formula; symmetry; case; theory; remark; principal component of A(¹⁷O) with the smallest absolute value [MHz]; ¹⁷O principal hyperfine coupling constant (middle by magnitude) [MHz]; ¹⁷O principal hyperfine coupling constant (largest in magnitude) [MHz]; core correction A1c to the ¹⁷O Fermi-contact hyperfine coupling [MHz]
ferroelectric orthorhombic hafnia; -; Sc substituting for Hf neighboring H in an interstitial position (Sc_Hf–Hᵢ), charge -1, spin 1/2, about C1 symmetry, nucleus: O with 4 Hf at 2.11 to 2.27 Å, 2.7 Å from the atom with the most spin; HSE06 hybrid DFT; "this charge is never the stable one; the electron may be partly the host's own"; -14.5; -14.8; -39.0; 5.84
α-aluminum oxide; #167; La substituting for Al neighboring La substituting for Al (La_Al–La_Al), charge +1, spin 1/2, about C1 symmetry, nucleus: O with 4 Al at 1.84 to 1.99 Å, 2.57 Å from the atom with the most spin; HSE06 hybrid DFT; -; 1.24; 1.28; -12.3; 3.53